Calculated properties

According to ωB97X-D3(BJ), the gas-phase oxidative addition CuCp + SiH4 → CuH(SiH3)Cp (remark: a species has a lower, rearranged form; a species is a high-lying triplet, not what would really form) has a Si···H separation in the product after cleavage of this bond of 2.79 Å, a Mayer bond index for the cleaved Si-H bond in the product of 0.05, a product Cu-Si bond length (bond formed by the reaction) of 2.35 Å, a Mayer bond order of the new Cu-Si bond in the product of 0.69, a product Cu-H bond length (bond formed by the reaction) of 1.58 Å and a Mayer bond order of the new Cu-H bond in the product of 0.76.
At the ωB97X-D3(BJ) level, the reactant complex of the gas-phase oxidative addition RhCl(CO)2 + SiHCl3 → RhH(SiCl3)Cl(CO)2 (singlet) shows a Si-H internuclear distance for the bond broken in going from reactants to products of 1.46 Å, a Mayer bond order of the reaction's scissile Si–H bond of 0.95, a Rh-Si internuclear distance for the bond formed in going from reactants to products of 3.53 Å, a Mayer bond order for the rhodium–silicon bond established in the course of the reaction of 0.00, a Rh-H internuclear distance for the bond formed in going from reactants to products of 4.06 Å and a Mayer bond order for the rhodium–hydrogen bond established in the course of the reaction of 0.00.